{"compound": "Cu₃GeO₄", "space_group": "I4̄2m", "method": "DFT (LDA)", "magnetic moment [μB per atom]": 0.12}
{"compound": "ordered Hf₀.₇₅Ti₀.₂₅Fe₂", "space_group": "R3m", "system": "biaxial ε∥ = +0.75%, (101̄0) plane", "method": "DFT-PBEsol", "remark": "doubtful", "magnetic moment [μB per atom]": 0.99}